Compound; Symmetry; Case; Method; Remark; Result; experiment
GaAlNAs; No. 160; cell parameters taken from GaAlNP; PET-OMAD-S (machine-learned potential); -; lowest zone-center optical phonon frequency (negative if imaginary) 51.81 cm-1; -
YSc2AlN4; No. 166; -; DFT-PBEsol; -; lowest zone-center optical phonon frequency (negative if imaginary) 138.5 cm-1; -
Pd2Cu2InSn; I4mm; +1.6% biaxial strain in the (110) plane; DFT-PBEsol; -; lowest zone-center optical phonon frequency (negative if imaginary) 72.32 cm-1; -
Ag5Al; No. 123; +1.5% [100] uniaxial strain, lateral dimensions fixed; EAM (force field); -; lowest zone-center optical phonon frequency (negative if imaginary) 47.72 cm-1; -
Pb3Si5; No. 121; cell parameters taken from Sn3Si5; DFT-r2SCAN; -; lowest zone-center optical phonon frequency (negative if imaginary) 45.79 cm-1; -
SrPb2Te3; P-3m1; -; DFT-HSE06; -; lowest zone-center optical phonon frequency (negative if imaginary) 38.69 cm-1; -
GeO; No. 44; -; rVV10; -; lowest zone-center optical phonon frequency (negative if imaginary) 119.3 cm-1; -
GaAl2B2N5; No. 160; (0001) biaxial strain, ε = -2.25%; DFT-r2SCAN; -; "lowest zone-center optical phonon frequency (negative if imaginary) 113.7 cm-1; orientation-averaged phonon thermal conductivity at room temperature 19.87 W/mK; lattice thermal conductivity κ⊥ (normal to c) at room temperature 21.02 W/mK; Tr(κL)/3 at room temperature with zero isotopic mass variance 20.16 W/mK"; -
alpha2-Ti3Ga; -; -; MACE-MPA-0 (machine-learned potential); -; lowest zone-center optical phonon frequency (negative if imaginary) 105.8 cm-1; -
TaW5; No. 65; -; PET-OMat-S (machine-learned potential); -; lowest zone-center optical phonon frequency (negative if imaginary) 141.8 cm-1; -
Pt2Au3; No. 166; (0001) biaxial strain, ε = -1%; DFT-PBEsol; -; lowest zone-center optical phonon frequency (negative if imaginary) 29.94 cm-1; -
CrP2; No. 194; -; DFT-PBEsol; -; lowest zone-center optical phonon frequency (negative if imaginary) 114.9 cm-1; -
WZnAl2; I-4m2; +1% biaxial strain in the (001) plane; DFT-HSE06; -; lowest zone-center optical phonon frequency (negative if imaginary) 141.9 cm-1; -
ceria (CeO2); Fm-3m; +1.5% shear strain between [001] and [110]; r²SCAN+D3(BJ); -; "lowest zone-center optical phonon frequency (negative if imaginary) 270.1 cm-1; average electronic part of the relative permittivity 6.904; mean long-wavelength refractive index 2.628"; unstrained CeO2 (fluorite, Fm-3m): electronic permittivity = 5.31, refractive index = 2.2 (infrared)
CaZnSn; C2/m; -; PET-MAD-S 1.6 (machine-learned potential); -; lowest zone-center optical phonon frequency (negative if imaginary) 71.19 cm-1; -
Rb2AuCuSe2; No. 12; -; rev-vdW-DF2; -; lowest zone-center optical phonon frequency (negative if imaginary) 24.55 cm-1; -
CdGaAsS; No. 160; -; WC; -; lowest zone-center optical phonon frequency (negative if imaginary) 49.44 cm-1; -
CuHg2AlSe4; No. 121; -; DFT (LDA); -; lowest zone-center optical phonon frequency (negative if imaginary) 28.62 cm-1; -
Ca4H6BrCl; No. 12; -; r²SCAN+D3(BJ); -; "lowest zone-center optical phonon frequency (negative if imaginary) 102.4 cm-1; average electronic part of the relative permittivity 4.326; mean long-wavelength refractive index 2.080"; -
ordered Ge0.125Si0.875C; No. 160; -; PET-OMat-S+D3(BJ) (machine-learned potential); -; "lowest zone-center optical phonon frequency (negative if imaginary) 95.58 cm-1; orientation-averaged phonon thermal conductivity at room temperature 226.3 W/mK; lattice thermal conductivity κ⊥ (normal to c) at room temperature 286.0 W/mK; κph ∥ c at room temperature 107.0 W/mK; Tr(κL)/3 at room temperature with zero isotopic mass variance 283.9 W/mK"; -
Zr3C2; No. 164; -; rev-vdW-DF2; -; lowest zone-center optical phonon frequency (negative if imaginary) 122.6 cm-1; -
LiCa2AlO4; I-42m; -; MACE-MPA-0 (machine-learned potential); doubtful: it relaxed to a cell whose proportions differ from the given one's by over 8%; lowest zone-center optical phonon frequency (negative if imaginary) -31.76 cm-1; -
ScLaPt2Al2; P-3m1; -; DFT-r2SCAN; -; lowest zone-center optical phonon frequency (negative if imaginary) 66.26 cm-1; -
orthorhombic NiGe; -; (010) biaxial strain, ε = +0.8%; DFT-HSE06; -; lowest zone-center optical phonon frequency (negative if imaginary) 108.9 cm-1; -